HfCl4 adsorbed on a full inhibitor layer of p-toluidine (bound by toluidine + OH* → C7H8N* + H2O; 4.2 per nm²) on amorphous HfO2 with 6.7 OH per nm² (1.19 nm² cell) was studied in r2SCAN+rVV10 (remark: one patch of a glass that a learned potential made), where its shortest distance from the molecule's Cl to an inhibitor's H equals 2.74 Å, its height of the precursor's Hf above the undisturbed layer's top heavy atom equals 2.3 Å and its net Bader charge of the adsorbed molecule equals 0.01 e.
Within r2SCAN+rVV10, the reaction O-H* + RuCp2 → O-Ru(C5H5)* + CpH (RuCp2 = bis(cyclopentadienyl)ruthenium) on amorphous SiO2 after drying, with exposed, strained Si and a free OH coverage of 1.4 per nm² (1.45 nm² surface unit cell) (remark: one patch of a glass that a learned potential made; the slab has a lower form) is found to have a Bader charge of the reacting O atom at the transition state of -1.56 e, a Bader charge of the reacting H atom at the transition state of 0.24 e and a Bader charge of the reacting Ru atom at the transition state of 0.80 e.